Simulation summary

r2SCAN gives chalcopyrite zinc silicon arsenide a highest longitudinal-optic (LO) polar mode frequency of 408 1/cm.
r2SCAN gives Hf2ZrNi4Bi4 (I-42m) a highest longitudinal-optic (LO) polar mode frequency of 240 1/cm.
r2SCAN gives Zn2MgN2 (P-3m1) a highest longitudinal-optic (LO) polar mode frequency of 611 1/cm.
r²SCAN and HSE06 predicts that Zn2MnPd2O8 (C2/m) has a highest longitudinal-optic (LO) polar mode frequency of 710 1/cm.
r²SCAN+U and HSE06 gives MoVZnO4 (C2/c) a highest longitudinal-optic (LO) polar mode frequency of 677 1/cm.
r²SCAN+U and HSE06 gives NiBiB3O7 (Aem2) a highest longitudinal-optic (LO) polar mode frequency of 1316 1/cm.
r²SCAN and r²SCAN+rVV10 gives SrNaAs (P-62m) a highest longitudinal-optic (LO) polar mode frequency of 221 1/cm.
r2SCAN gives rubidium rhodizonate (C2/m) a highest longitudinal-optic (LO) polar mode frequency of 1628 1/cm.
r²SCAN+U+rVV10 and HSE06 gives Fe(H2PO4)2·2H2O (P21/c) a highest longitudinal-optic (LO) polar mode frequency of 3411 1/cm.
r2SCAN gives ScNaSi2O6 (C2/c) a highest longitudinal-optic (LO) polar mode frequency of 1150 1/cm.
r²SCAN+U and HSE06 gives VTaO4 (Cmmm) a highest longitudinal-optic (LO) polar mode frequency of 829 1/cm.
r2SCAN predicts that Mg2Te3O8 (C2/c) has a highest longitudinal-optic (LO) polar mode frequency of 795 1/cm.